- alpha-quartz SiO₂, interstitial H atom complexed with an interstitial F atom, charge -1, spin 1/2, about C1 symmetry, nucleus: O with 2 Si at 1.57 to 1.68 Å, 2.43 Å from the atom with the most spin: HSE06 (remark: this charge is never the stable one) ¹⁷O A-tensor eigenvalue of smallest magnitude 1.06 MHz, ¹⁷O HFC principal value Aii (second largest in magnitude) 1.14 MHz, oxygen-17 hyperfine interaction tensor eigenvalue farthest from zero -22.9 MHz, core contribution to the ¹⁷O Fermi contact term 6.35 MHz
- wurtzite ZnO, interstitial N atom, charge +1, spin 1, about Cs symmetry, nucleus: O with 1 N at 1.25 Å and 2 Zn at 2.11 to 2.13 Å, 1.25 Å from the atom with the most spin: HSE06 ¹⁷O A-tensor eigenvalue of smallest magnitude 26.5 MHz, ¹⁷O HFC principal value Aii (second largest in magnitude) -40.6 MHz, oxygen-17 hyperfine interaction tensor eigenvalue farthest from zero -68.1 MHz, core contribution to the ¹⁷O Fermi contact term 43.7 MHz
- monoclinic ordered Hf₀.₅Zr₀.₅O₂ in Pc, Ge dopant on a Hf site, polar orthorhombic phase, Hf and Zr in alternate (001) planes, charge -1, spin 1/2, about C1 symmetry, nucleus: O with 1 Ge at 1.86 Å, 1 Hf at 2.14 Å and 1 Zr at 2.20 Å, 1.86 Å from the atom with the most spin: HSE06 (remark: this charge is never the stable one) ¹⁷O A-tensor eigenvalue of smallest magnitude -56.1 MHz, ¹⁷O HFC principal value Aii (second largest in magnitude) -56.3 MHz, oxygen-17 hyperfine interaction tensor eigenvalue farthest from zero -107 MHz, core contribution to the ¹⁷O Fermi contact term 13.0 MHz
- monoclinic HfO₂, interstitial Ni atom, charge +3, spin 1/2, about C1 symmetry, nucleus: O with 1 Ni at 1.83 Å and 3 Hf at 2.19 to 2.28 Å, 1.83 Å from the atom with the most spin: HSE06 ¹⁷O A-tensor eigenvalue of smallest magnitude 2.70 MHz, ¹⁷O HFC principal value Aii (second largest in magnitude) -7.05 MHz, oxygen-17 hyperfine interaction tensor eigenvalue farthest from zero -7.21 MHz, core contribution to the ¹⁷O Fermi contact term -4.42 MHz
- alpha-Al2O3 in R-3c, N on O's site next to interstitial H, charge -1, spin 1/2, about C1 symmetry, nucleus: O with 4 Al at 1.83 to 2.00 Å and 1 H at 2.02 Å, 2.02 Å from the atom with the most spin: HSE06 (remark: this charge is never the stable one) ¹⁷O A-tensor eigenvalue of smallest magnitude -30.8 MHz, ¹⁷O HFC principal value Aii (second largest in magnitude) -30.9 MHz, oxygen-17 hyperfine interaction tensor eigenvalue farthest from zero -61.0 MHz, core contribution to the ¹⁷O Fermi contact term 7.46 MHz
- m-ZrO₂, Ti dopant on a Zr site, charge +2, spin 1, about C1 symmetry, nucleus: O with 1 Ti at 2.17 Å, 2 Zr at 2.19 to 2.20 Å and 3 O at 2.38 to 2.48 Å, 2.47 Å from the atom with the most spin: HSE06 (remark: a lower, rearranged state exists) ¹⁷O A-tensor eigenvalue of smallest magnitude 31.0 MHz, ¹⁷O HFC principal value Aii (second largest in magnitude) 32.4 MHz, oxygen-17 hyperfine interaction tensor eigenvalue farthest from zero -138 MHz, core contribution to the ¹⁷O Fermi contact term 48.8 MHz
- bixbyite In2O3 in Ia-3, Cu on In's site, charge -1, spin 1/2, on the In site with 6 O at a mean 2.19 Å, about C2 symmetry, nucleus: O with 3 In at 2.07 to 2.14 Å, 2.43 Å from the atom with the most spin, mean of 2 alike: HSE06 ¹⁷O A-tensor eigenvalue of smallest magnitude 1.81 MHz, ¹⁷O HFC principal value Aii (second largest in magnitude) 3.34 MHz, oxygen-17 hyperfine interaction tensor eigenvalue farthest from zero 3.38 MHz, core contribution to the ¹⁷O Fermi contact term -0.11 MHz
- HfSiO4 in I41/amd, interstitial H next to interstitial H, charge -1, spin 1/2, about C2 symmetry, nucleus: O with 1 Si at 1.63 Å and 2 Hf at 2.16 to 2.22 Å, 2.4 Å from the atom with the most spin, mean of 2 alike: HSE06 (remark: this charge is never the stable one) ¹⁷O A-tensor eigenvalue of smallest magnitude -18.9 MHz, ¹⁷O HFC principal value Aii (second largest in magnitude) -19.0 MHz, oxygen-17 hyperfine interaction tensor eigenvalue farthest from zero -30.1 MHz, core contribution to the ¹⁷O Fermi contact term 2.49 MHz